Computed values

With HISS, we obtain for Ta3NbW2 in P4/mmm a computed VBM–CBM gap of 0.00 eV.
Calculations on Mg2Cd2SSe3 in P3m1 with r2SCAN+D4 yield a hole effective mass mh* harmonically averaged over directions of 0.472 m_0.
With GGA-PBEsol, we obtain for La2PdCuGe2 in P-6m2 (at 6 GPa) (remark: without LO-TO splitting) a maximum zone-center phonon frequency (no LO-TO splitting) of 251 cm⁻¹.
With SCAN, we obtain for SnWSe2Te2 in P3m1 a computed VBM–CBM gap of 0.00 eV.
With r2SCAN meta-GGA, we obtain for Nb3B2 in P4/mbm (cell parameters taken from V3B2) a mean nearest-neighbour (NN) spacing of 2.048 angstrom and an average Nb-site bond length (first coordination sphere) of 2.381 angstrom.
With r2SCAN meta-GGA, we obtain for B2 CoAl in Pm-3m (+4.5% shear strain between [001] and [110]) a DOS near EF (about ±0.2 eV) of 0.396 states/eV per atom, a mean Fermi speed of 3.122 10⁵ m/s, an E_strain of 11.51 meV/atom and a shear stress τ of 7.359 GPa.
With GGA-PBEsol, we obtain for Ge6S3Se2Te in C2/m a formation energy per atom of -0.22 eV/atom.
With GGA-PBEsol, we obtain for Rh2MnAl in P4/mmm a mean atomic volume of 13.2 A^3/atom.
Calculations on Ga3AsSb2 in P3m1 (at 4 GPa) with DFT-LDA yield a mean atomic volume of 24.5 A^3/atom.
With optB86b-vdW, we obtain for YCo2GeAs in Fmm2 a DOS near EF (about ±0.4 eV) of 0.654 states/eV per atom, a spin polarization near the Fermi level of 9.14 % and a maximum local spin moment of 0.620 μB.
With GGA-PBEsol, we obtain for Zr2AsP in R3m a c13 of 103.5 GPa, a c33 of 238.1 GPa, a c44 of 119.0 GPa, a ħω_p (directional average) of 1.636 eV, a free-carrier plasma energy in the ab plane of 1.823 eV and a ⟨ρλ⟩ (orientational average) of 63.68 10⁻¹⁶ Ω m².
With HSE06 hybrid DFT, we obtain for K2BaMoWO8 in R3m a crystallographic density Dx of 4.497 g/cm3, a mean nearest-neighbour (NN) spacing of 1.980 angstrom, a cell parameter a of 6.108 angstrom, a c-axis lattice parameter of 21.37 angstrom, a mean interatomic distance between molybdenum and its 4 nearest neighbouring atoms of 1.757 angstrom and a mean interatomic distance between tungsten and its 4 nearest neighbouring atoms of 1.772 angstrom.
With PET-OMAD-S+D3(BJ) (machine-learned potential), we obtain for half-Heusler TiIrSb ([110] axis strained uniaxially by +2.4%) an E_strain of 4.242 meV/atom and a uniaxial stress (+ tensile, − compressive) of 3.378 GPa.
Calculations on antiperovskite Ca3SnO with GGA-PBEsol yield a Hill-averaged shear modulus GH of 49.78 GPa, an E_Hill of 117.0 GPa, a c11 of 118.5 GPa, a c12 of 30.66 GPa, a c44 of 54.11 GPa and a ν_VRH of 0.175.
Calculations on Cu2NiSiO4 in P2/m (+0.8% uniaxial strain along [001]) with GGA-PBEsol (remark: without LO-TO splitting) yield a maximum zone-center phonon frequency (no LO-TO splitting) of 761 cm⁻¹.
Calculations on MgPdCuGa in F-43m with MACE-MPA-0 (machine-learned potential) yield a B0 of 99 GPa.